Simulation summary

* Al$_{2}$O$_{3}$-covered 4H-SiC(0001), Si atom (bonded to 1 H at 1.48 Å and 3 C at 1.88 Å; 0.9 Å into the 4H-SiC from the interface at the Si face (0001) of 4H-SiC) in a stack: r2SCAN ΔSCF on HSE06 geometries (remark: atoms' shifts narrowly missed their lab check; one small model of the interface; the frozen core made Si's shifts 12% too large in test molecules) ΔE$_{B}$(Si 2p) referenced to the average line position inside the 4H-SiC layer -0.14 eV
* bare TiN(100) versus amorphous SiO2 with 4.1 OH per nm², initial uptake of MoOCl4 after the inhibitor acetylacetone (enol) (100 Pa; a layer with a one-molecule gap in each cell wherever it stays), precursor at 10 Pa: transition-state theory on rev-vdW-DF2//r2SCAN+rVV10 (no better than guessing on published processes) (remark: this method missed its lab check on sticking probabilities; first steps on ideal surfaces, not a film's selectivity; one patch of a glass that a learned potential made; the slab has a lower form; this approach missed its lab check on selectivity; uptake on TiN(100) may be too high) log10 of the uptake rate on TiN(100) over that on SiO$_{2}$ at 250 °C 2.3
* gaseous Fe(CO)2, name: dicarbonyliron: r2SCAN-D4//ωB97X-D3(BJ) (remark: not checked against measurements; the double hybrid and the other functionals disagree) vertical EA 1.04 eV
* the second transition state in the aqueous cleavage of the Ge-H bond of Ge(GeH3)2F-H (a cluster model of germanium) by HF2⁻, 3 further explicit waters, etchant at 1 mol/L, associative path; at this point: Ge-H breaks and H transfer: ωB97M-V/SMD//B3LYP-D4 WBI(Ge–H_leaving) 0.33, IAO charge on the central Ge atom 0.86 e, charge of the departing H atom in the intrinsic atomic orbital basis -0.26 e
* third transition state in the aqueous cleavage of the Si-F bond of SiH2(SiH3)-F (a cluster model of silicon after a halogen's etch) by water, 3 further explicit waters, in pure water, associative path; at this point: Si-F breaks and 2 H transfers: B3LYP-D4/C-PCM r(Si–F_leaving) 1.970 Å, imag. freq. (abs. value) 564 cm^-1
* m-ZrO$_{2}$ ($\bar{1}$01) slab in vacuum (P21/c, 8 cation layers), in-plane lattice: relaxed, reference area: as cut, surfaces: bare: HSE06 on r2SCAN+rVV10 geometries (remark: this method missed its lab check; the k-mesh can miss a band edge) ionisation energy from the bulk band edge (mean of both faces) 7.50 eV
* wurtzite ZnO with Mg on 50% of the cation sites, with the dopants confined to every second basal plane, stress-free, Zn24Mg24O48 cell, uniform polarization reversal through the layered hexagonal structure: r2SCAN+rVV10 half of the polarisation reversal 2P_s along the c-axis 79.6 μC/cm2, mean anion displacement relative to the cations 1.154 Å, average dynamical charge per anion along the switching path -2.02 e
* diamond cubic Si (Fd-3m), vacancy of Si next to interstitial Li, charge +1, spin 1, about Cs symmetry, nucleus: Si with 4 Si at 2.35 to 2.36 Å, 3.65 Å from the atom with the most spin, mean of 2 alike: r2SCAN on HSE06 geometries Voronoi atomic spin population ρ 0.032 electrons
* gaseous BBr, name: boron monobromide: binary-encounter-Bethe (BEB) theory on Hartree-Fock orbitals with an ωB97M-V threshold (remark: not checked against measurements) maximum total electron-impact ionization cross section 5.91 Å², electron kinetic energy at the ionisation cross-section peak (E$_{peak}$) 62 eV
* SiC (#186), one Bi atom replacing one Si atom at the (5,3)-type triple Shockley SF on (0001), 4H, Zhdanov sequence towards the Si face, q = +1: r2SCAN (VASP) Bader charge of Bi at the site nearest the fault plane 1.3 e, minimum Bi–C separation for the site nearest the fault plane 2.137 Å, off-site shift Δr(Bi) at the site closest to the fault 0.00 Å, Bader charge of Bi far from the fault 1.3 e, d$_{min}$(Bi–C) far from the fault 2.139 Å, off-center displacement of Bi far from the fault 0.00 Å
* SnO$_{2}$:W (P42/mnm, 4.17% of the Sn sublattice, [W] = 1.1×10²¹ cm⁻³), periodically doped with neutral impurities, r2SCAN cell parameters from before doping, excluding SOC: TASK on r2SCAN geometries (remark: the same calculation in HSE06 missed its lab check; dopant states pin the Fermi level, so the carrier count is an estimate) rigid-band optical mass m*$_{opt}$ along c of the undoped crystal at matched electron density 0.309 m_0, m$_{opt}$,⊥c (undoped host, RBA, matched electron concentration) 0.374 m_0
* a-InGaZnO (In:Ga:Zn = 1:3:2), Ga atom (bonded to 4 O; 3.74 Å from the defect) at an O vacancy (charge 0; the missing O was bonded to 2 In, 1 Ga and 1 Zn; nearest metals In at 1.4 Å, Ga at 1.6 Å, In at 2.5 Å, Zn at 2.6 Å and Ga at 3.7 Å): r2SCAN (remark: such values missed their lab check; a learned potential made the glass) ⁷¹Ga quadrupole coupling C_Q (eQV_zz/h) -20.1 MHz, η (EFG) 0.40
* alpha-quartz SiO$_{2}$ (#154), B$_{\mathrm{Si}}$-B$_{\mathrm{Si}}$ associate, charge -1, spin 1/2, about C1 symmetry, nucleus: O with 1 B at 1.44 Å and 1 Si at 1.60 Å, 2.39 Å from the atom with the most spin: HSE06 a$_{iso}$(¹⁷O) -15.2 MHz, anisotropic ¹⁷O hyperfine coupling constant b (A∥ = a + 2b) -6.03 MHz, ¹⁷O NQCC -6.50 MHz, quadrupole asymmetry parameter 0.20, Voronoi atomic spin population ρ 0.032 electrons, site-projected net spin of s character (PAW sphere) 0.002 electrons
* bare Co(0001) slab, surface Co atom (bonded to 9 Co, and to Si of the adsorbate; 0.1 Å below the adsorbate-free surface's top heavy atom) beside reacted SiCl4 (split into Cl2Si (on Co) and 2 × Cl (on Co)), coverage = 1.19/nm2: RPBE ΔSCF on r2SCAN+rVV10 geometries (remark: its lab check passed, but had no case like this; its calibration, in a metal, may not carry over; other products may be lower; about the mean of a spin-split line) E$_{B}$(Co 2p3/2) (E$_{F}$ = 0, calibrated to one experimental line) 778.32 eV
* a (001) superlattice of rutile TiO2 and SiO2, 2 and 1 cation planes in turn, stress-free, space group P21/c: PBEsol (remark: not checked against measurements) ω$_{min}$ of the optical phonons at Γ (36-atom cell, nonanalytic term excluded) 59 cm^-1, highest zone-centre optical phonon frequency in the 36-atom cell without LO-TO splitting 829 cm^-1
* gas-phase dissociative ionization e⁻ + Rh(allyl)(CO)3 → Rh(CO)3⁺ + allyl + 2 e⁻: ωB97M-V//ωB97X-D3(BJ) (remark: not checked against measurements) 0 K thermochemical threshold energy 9.58 eV
* a-InGaZnO (In:Ga:Zn = 2:2:1), O atom (bonded to 3 Ga; 3.83 Å from the defect) at interstitial H (charge -1; as a hydroxyl; nearest metals Zn at 2.3 Å, Ga at 2.4 Å, Ga at 2.4 Å, In at 2.8 Å and In at 2.9 Å): r2SCAN (remark: such values missed their lab check; a learned potential made the glass; it may ionize in a larger cell; metals trap two of the electrons, and in HSE06 such forms are almost never as stable as charge +1) ¹⁷O NMR quadrupolar coupling parameter C_Q 4.69 MHz, η (EFG) 0.74
* aluminum-doped monoclinic HfO$_{2}$, S.G. P21/c, 6.25% cation-site doping, O-site vacancies 1.56% compensating and 1.56% uncompensated, zero external stress, random alloy modelled by one Hf$_{30}$Al$_{2}$O$_{62}$ SQS: r2SCAN+rVV10 ⟨Z*⟩ of Al 3.37 e, ⟨Z*⟩ of Hf 5.03 e, ⟨Z*⟩ of O -2.54 e
* gas-phase dissociative electron attachment e⁻ + FeCpCl(CO) → FeCl(CO) + Cp⁻: B2GP-PLYP-D3(BJ)//ωB97X-D3(BJ) (remark: not checked against measurements; a ground state's spin is unsure; spin-contaminated) 0 K thermochemical threshold energy 0.94 eV
* F–Sr pair (neutral atoms, isolated), lowest-energy spin-unrestricted solution found: scalar-relativistic r2SCAN ⟨S²⟩ value at R = 1 Å 0.75, ⟨S²⟩ value at R = 1.1 Å 0.75, ⟨S²⟩ value at R = 1.2 Å 0.75, ⟨S²⟩ value at R = 1.3 Å 0.75, ⟨S²⟩ value at R = 1.4 Å 0.75, ⟨S²⟩ value at R = 1.5 Å 0.75
* cleavage of iodine from surface-bound SiFI, with SiF and I both staying adsorbed, on NbSi$_{2}$(10$\bar{1}$2) terminated by silicon: harmonic transition-state theory on rev-vdW-DF2 (remark: this method missed its lab check on barriers) log10(k$_{1}$/s⁻¹), forward step, T = 200 °C 11.7, log10(k$_{1}$/s⁻¹), forward step, T = 300 °C 11.8, log10(k$_{1}$/s⁻¹), forward step, T = 400 °C 11.9, lg(k$_{rev}$/s⁻¹) at 300 °C, site-normalised, unit coverages 3.8
* oxygen vacancy near the a-Al$_{2}$O$_{3}$/a-InGa$_{3}$Zn$_{2}$O$_{8}$ interface, d = 3.0 Å from interface 1 into a-Al$_{2}$O$_{3}$, local coordination 3 × Al: HISS (remark: one site in one model; a metastable level in HSE06; the same calculation in HSE06 missed its lab check) (+1/0) charge transition level above the a-InGa$_{3}$Zn$_{2}$O$_{8}$ VBM 3.35 eV
* the aqueous conversion of [Co(C2H4NO2)(H2O)4]⁺ (octahedral, quartet, ligand bound by 1 O on N and 1 carbonyl O, protonated at amide N) to [Co(C2H4NO2)(H2O)5]⁺ (octahedral, quartet, ligand bound by 1 O on N, protonated at amide N), balanced by liquid water; ligand, in any protonation state: acetohydroxamate: PBE0-D3(BJ)/SMD//B3LYP-D4 with no outer waters (remark: not checked against measurements) standard Gibbs free energy change at 25 °C 24.5 kJ mol⁻¹
* MoO$_{2}$Cl$_{2}$ on the monoclinic HfO$_{2}$($\bar{1}$11) facet, hydroxylated with 2.3 terminal and 2.3 bridging OH per nm² and carrying 2.3 H$_{2}$O per nm², intact molecule, surface coverage 0.76 nm^-2: r2SCAN+rVV10 (remark: not checked against measurements; a bond of the surface opens) E$_{ads}$ (negative for stable adsorption) -2.31 eV